Calculated properties

According to DFT (r2SCAN), LiSc2NbC2 [P63/mmc] has a net magnetic moment μ of 0.14 μB per atom. At the r2SCAN+rVV10 level, RbLiLa2S4 [R-3m] shows a net magnetic moment μ of 0.00 μB per atom. At the r2SCAN+D4 level, (As4S4)(SBr2) [P1, no. 1] shows a net magnetic moment μ of 0.00 μB per atom. At the DFT (r2SCAN) level, ScIrAs [P-62m, no. 189] shows a net magnetic moment μ of 0.00 μB per atom.